Computed values

## a-SiO<sub>2</sub>, one triplet O2 molecule, one supercell's bottleneck, ring window of 8 Si + 8 O atoms, centered 2.06 Å from the nearest atom of the guest-free host, minimum contact distance d(O–O) = 2.56 Å
r2SCAN+rVV10 results
remark: a learned potential made the glass; the search can miss sites where the gas takes an electron or reacts
jump distance: 5.0 Å
largest net atomic displacement in the glass network on barrier crossing: 0.3 Å
E<sub>m</sub> of that single hop from its higher-energy site (coarser settings): 0.61 eV
energy barrier for that single jump from its lower-energy side at coarser settings: 0.93 eV

## (2×1) reconstruction of clean Si(001), band of the Si-H stretch of SiH bonded to three Si (one mode per cell) at the reacting site after the step GeH4(g) → GeH3* + H* (at neighbouring atoms of two dimers in one row (bare Si and bare Ge)), 2.4 nm² per periodic cell
r2SCAN+rVV10 results
remark: the product may have lower forms
harm. freq.: 2147 cm-1
Morse estimate of the anharmonic vibrational wave number: 2065 cm-1
harmonic frequency with H replaced by D: 1543 cm-1

## gas-phase ion-pair formation e⁻ + InF3(SMe2) → InF3⁻ + Me2S⁺ + e⁻
PBE0-D3(BJ)//ωB97X-D3(BJ) results
remark: not checked against measurements
reaction threshold energy from thermochemistry at 0 K: 7.26 eV

## In-Ga-Zn oxide (amorphous, 2:1:1 metal atomic ratio), H atom (neighbours Ga at 1.53 Å (which has 3 O); nearest O at 2.14 and 2.80 Å) at an O vacancy holding one H (charge -1; as H on metal; the missing O was bonded to 1 Ga and 2 Zn; nearest metals Zn at 1.6 Å, Ga at 1.6 Å, Zn at 2.2 Å, Zn at 2.6 Å and In at 3.3 Å)
HSE06 on r2SCAN geometries results
remark: such values missed their lab check, which had only other elements; a learned potential made the glass; the structure isn't a minimum in HSE06; it may ionize in a larger cell; metals trap two of the electrons, and in HSE06 such forms are almost never as stable as charge +1
²H quadrupole coupling constant C_Q: 0.079 MHz
asymmetry parameter η of the electric field gradient tensor: 0.12

## free pair of neutral sodium and rhodium atoms, lowest electronic state found, head-on collision, vs. center-of-mass energy
scalar-relativistic PBE0 results
remark: not checked against measurements
closest-approach distance at 1 eV: 1.923 Å
closest-approach distance at 3 eV: 1.732 Å
closest-approach distance at 10 eV: 1.459 Å
closest-approach distance at 30 eV: 1.215 Å
closest-approach distance at 100 eV: 0.953 Å
closest-approach distance at 300 eV: 0.713 Å

## amorphous Al2O3 with 7.2 OH per nm², reaction Ru(tmm)(CO)3 → Ru(tmm)(CO)2* + CO (Ru(tmm)(CO)3 = tricarbonyl(trimethylenemethane)ruthenium) at a full inhibitor layer of (dimethylamino)trimethylsilane (bound by SiMe3(NMe2) + H* → SiC3H9* + C2H7N; 2.7 per nm²), 1.11 nm² cell
HSE06-D3(BJ)//r2SCAN+rVV10 results
remark: not checked against measurements; a higher saddle may lie on the way; from a constrained structure, not a true saddle; one patch of a glass that a learned potential made; the slab has a lower form
apparent barrier (transition state vs. separated reactants): 2.62 eV
activation barrier relative to the adsorbed state: 3.32 eV
change in transition-state energy on inhibition, inhibited minus uninhibited, most favourable site on each surface: 1.86 eV

## bare Mo(110), Mo(C6H6)2 adsorbed on a full inhibitor layer of butanethiol (bound by BuSH → C4H9S* + ½ H2; 5.9 per nm²), 1.54 nm² cell
optB88-vdW//r2SCAN+rVV10 results
remark: not checked against measurements; a structure isn't fully relaxed
molecular adsorption energy (negative if bound): -0.39 eV

## Cl_i defect in amorphous Ga-Zn oxide, cation ratio Ga:Zn = 1:5, charge -1, as a chloride ion, with Cl bonded to Zn at 2.25 Å, Zn at 2.62 Å
r²SCAN results
remark: a learned potential made the glass
highest harmonic wavenumber of the defect with the host atoms frozen: 264 cm-1
Bader charge of that Cl: -0.66 e

## Ru(0001) (clean surface), reaction Ru(dmpd)2 → C14H21Ru* + H* (by C-H scission; Ru(dmpd)2 = bis(2,4-dimethylpentadienyl)ruthenium) at a full inhibitor layer of bis(dimethylamino)dimethylsilane (bound by SiMe2(NMe2)2 → SiC6H17N2* + ½ H2; 1.9 per nm²), at a gas pressure of 10 Pa, in a 1.57 nm² simulation cell
transition-state theory on optB88-vdW//r2SCAN+rVV10 results
remark: not checked against measurements; a product has no bond to the surface, and might desorb; assumes that the H is carried off; the inhibitors move aside, over an unknown barrier; with estimated vibrations
log10(r<sub>net</sub> / s⁻¹) per site at 150 °C, competing reactions neglected: -14.7
log10(r<sub>net</sub> / s⁻¹) per site at 250 °C, competing reactions neglected: -12.5
log10(r<sub>net</sub> / s⁻¹) per site at 350 °C, competing reactions neglected: -10.9

## polar orthorhombic ZrO<sub>2</sub> (space group Pca2_1) with 12.5% of the cations replaced by Sc and 12.5% by Ta, σ = 0, Zr<sub>24</sub>Sc<sub>4</sub>Ta<sub>4</sub>O<sub>64</sub> SQS (one configuration), monodomain, direction 1 = longest axis, direction 3 = +P defined from the fluorite structure
GGA-PBEsol results
remark: not checked against measurements
d33 piezoelectric coefficient: -2.3 pm/V
d31 piezoelectric coefficient: -3.8 pm/V
d32 piezoelectric coefficient: -2.8 pm/V
d15 piezoelectric coefficient: -4.1 pm/V
d24 piezoelectric coefficient: 9.3 pm/V
piezoelectric strain coefficient d33,f of a laterally clamped film, along c: -4.30 pm/V

## amorphous InGaZnO4 of low density (5.53 g/cm³), Zn atom (bonded to 4 O; 3.09 Å from the defect) at an O vacancy holding one H (charge +1; as H on metal; the missing O was bonded to 1 In and 2 Zn; nearest metals Zn at 1.5 Å, Zn at 1.6 Å, In at 2.5 Å, Ga at 2.9 Å and Zn at 3.4 Å)
LAK on r2SCAN geometries results
remark: such values missed their lab check; a learned potential made the glass; the sign means little, as η is near 1
⁶⁷Zn NMR quadrupolar coupling parameter C_Q: -12.4 MHz

## cubic MgO (Fm-3m), diffusion of interstitial phosphorus, path: the lowest for long-range travel, charge +3
r²SCAN results
remark: a rival form or path lies close; not checked against measurements
energy barrier to migration with the cell volume changed hydrostatically by -1.5%: 1.950 eV
energy barrier to migration with the cell volume changed hydrostatically by +1.5%: 1.825 eV
migration energy at -2% biaxial strain in the (001) plane for the most favorable orientation: 1.877 eV
migration energy at +2% biaxial strain in the (001) plane for the most favorable orientation: 1.586 eV
lowest migration barrier over all orientations with uniaxial stress along [110] giving -1% strain: 1.891 eV
lowest migration barrier over all orientations with uniaxial stress along [110] giving +1% strain: 1.808 eV

## process H<sub>3</sub>PO<sub>4</sub> + SiH<sub>3</sub>(OSiH<sub>3</sub>) → P(O)(OH)<sub>2</sub>(OSiH<sub>3</sub>) + SiH<sub>3</sub>(OH) in the aqueous phase, 1 M undissociated species in pure water, implicit solvent only
LC-ωPBE-D3(BJ)/SMD//B3LYP-D4 results
remark: checked against only a few measurements
Δ<sub>r</sub>G(25 °C): 8.0 kJ mol⁻¹

## electron-impact ion-pair formation from gas-phase IrCl2Br2 giving IrClBr2⁺ and Cl⁻
CCSD(T)//ωB97X-D3(BJ) results
remark: not checked against measurements; a ground state's spin is unsure
reaction threshold energy from thermochemistry at 0 K: 7.95 eV

## [Fe(C<sub>2</sub>H<sub>4</sub>NO<sub>2</sub>)(H<sub>2</sub>O)<sub>4</sub>]⁺(aq), octahedral, quintet, ligand bound by 1 amine N and 1 carboxyl O; ligand, in any protonation state: glycinate
B3LYP-D4/C-PCM with no outer waters results
maximum harmonic frequency ω<sub>max</sub>: 3834 cm-1

## TiBr<sub>4</sub> + SiCl<sub>2</sub> → Ti(SiBrCl<sub>2</sub>)Br<sub>3</sub> (insertion, gas phase)
r2SCAN-D4//ωB97X-D3(BJ) results
remark: the same calculation in ωB97M-V missed its lab check on activation energies; part of the path wasn't followed, so the barrier may be higher
enthalpy barrier at 298 K for the singlet channel relative to the free reactants: 16.3 kJ mol⁻¹

## hydroxylated (-111) face of monoclinic-phase HfO<sub>2</sub> bearing 2.3 terminal and 2.3 bridging OH groups per square nanometer, Mo atom (in HMoO3; bonded to 3 O, and to 2 O of the surface) of the adsorbed product of the step O-MoO2Cl* + H2O → O-MoO2(OH)* + HCl (earlier: MoO2Cl2 binds at O-H and loses Cl as HCl), adsorbed at a surface density of 0.76 × 10¹⁴ per cm²
r2SCAN on r2SCAN+rVV10 geometries results
remark: the product may have lower forms
ground-state q<sub>Bader</sub>(Mo): 2.74 e

## Cu<sub>2</sub>O(100) with 5.6×10¹⁴ cm⁻² bridging OH (copper native oxide model), reaction RuCpEt(CO)2 → Ru(C5H5)(CO)2* + Et* (RuCpEt(CO)2 = dicarbonyl(cyclopentadienyl)(ethyl)ruthenium), in-plane cell area 1.43 nm²
r2SCAN+rVV10 results
remark: the path runs on past a lower product
final-state (FS) bond length of the new Ru–O bond: 2.33 Å
final-state (FS) bond length of the new C–Cu bond: 1.93 Å

## Re diffusion within the Σ5 symmetric tilt grain boundary with (210) boundary plane and [001] tilt axis in fcc Ir
GGA-PBEsol results
remark: the same calculation in r2SCAN missed its lab check
energy penalty for substitutional occupancy by Re relative to its most stable state there: 0.00 eV
relative energy of the substitutional Re–vacancy pair on Ir sites, referenced to the most stable Re state there: 1.31 eV
interstitial or interstitialcy Re defect energy, with the most stable Re state there as zero: 1.93 eV

## gaseous Al(NH3), name: amminealuminium
ωB97M-V//ωB97X-D3(BJ) results
Al 3p character of the excess-electron orbital in the fragmented anion: 100 %
r.m.s. radius of the captured electron's orbital in the anion after dissociation: 2.7 Å

## perovskite SrTiO<sub>3</sub> with 1 Sr replaced by La and 1 Ti by Al in a supercell of 4 formula units, lowest arrangement found, (111) film at 0% biaxial strain, space group P1, pseudocubic axes a ≤ b ≤ c
GGA-PBEsol results
remark: not checked against measurements; functionals disagree on how polar it is; for one orientation of the dopants; omits the quantum motion that keeps real SrTiO3 non-polar; includes local shifts around the defects
average polar shift of Ti in the a direction: 0.002 Å
mean polar off-centring of titanium along the b axis: 0.024 Å
mean polar displacement Δ_Ti along c: 0.005 Å

## previously adsorbate-free (10-10) face of AlN loaded with 4.3 HF per square nanometer, 0.93 nm² slab cell
r2SCAN+rVV10 results
highest occupied energy level in the top half of the slab with respect to vacuum: -7.47 eV
LUMO level of the upper half of the slab relative to vacuum: -3.17 eV

## amorphous In-Ga oxide (In:Ga = 1:5), Ga atom (bonded to 5 O at 1.85 to 2.03 Å), defect-free, quenched sample 1
HSE06 on r2SCAN geometries results
remark: such values missed their lab check; a learned potential made the glass
gallium-71 quadrupolar coupling C_Q: -18.4 MHz

## amorphous Ta2O5, one H2 molecule, at one cell's bottleneck, in a ring of 5 Ta and 5 O atoms, centred 1.83 Å from the nearest atom of the undisturbed glass, closest contact H to O 2.14 Å, at the transition state
r2SCAN+rVV10 results
remark: a learned potential made the glass
largest harmonic wavenumber of the guest species with the host immobilized: 4310 cm-1
ω<sub>harm</sub> of the guest (2nd highest mode, fixed host): 650 cm-1
3rd highest harmonic frequency of the guest (host atoms fixed): 580 cm-1
4th highest harmonic frequency of the guest (host atoms fixed): 540 cm-1
5th highest harmonic frequency of the guest (host atoms fixed): 530 cm-1